DFT results

[harmonic transition-state theory on rev-vdW-DF2] the reaction SiH4* → SiH3* + H* on Mo(321) precovered with 5.4 Si per nm², 1.11 nm² cell (remark: this method missed its lab check on clean surfaces' barriers; an adsorbed state may be short-lived; it may split as it lands): log10 of the forward rate constant in s⁻¹ (200 °C) = 12.9, log10 of the forward rate constant in s⁻¹ (300 °C) = 12.9, log10 of the forward rate constant in s⁻¹ (400 °C) = 12.9